Rh4CoNi4 in I4/mmm
functional: LDA
net magnetic moment: 0.5 μB per atom

CoSi4 in P3_121, Ni atom occupying a Co lattice site (Ni_Co), on 1 of 6 sublattice sites
functional: N12
density of states within about 0.4 eV of the Fermi level: 0.271 states/eV per atom

Ni2AgAsO6 in R3, neutral As interstitial (As_i), cell size N_atoms = 40
functional: HSE06
remark: doubtful: two programs disagree under PBEsol
net spin moment of the cell: 13 μB

GaAlIn2ScN5 in Cm
functional: GGA-PBEsol
bulk modulus: 157 GPa

NiAl8MoTiTa in P3m1
functional: HSE06
theoretical band gap: 0.0 eV

BaFeSi3 in I4mm, (100) surface, 10.6 Å film
functional: PBEsol+DMFT
largest lasting moment of a d shell in the paramagnet: 1.929 μB
largest instantaneous moment of a d shell: 2.333 μB
mass enhancement of the quasiparticles: 2.384

Sn5Ge3Si4 in P3m1, N atom occupying a Ge lattice site (N_Ge) (site 1 of 3), on 1 of 9 sublattice sites
functional: HSE06
theoretical gap between filled and empty levels: 0.000 eV

Ta2Ti8C5 in P-1, vanadium atom occupying a Ti lattice site (site 2 of 4), on 1 of 16 sublattice sites
functional: SOGGA
density of states within about 0.4 eV of the Fermi level: 0.645 states/eV per atom